Simulation summary

At the DFT-PBEsol level, GaB2P3 [P3m1] shows a formation energy of -0.20 eV/atom.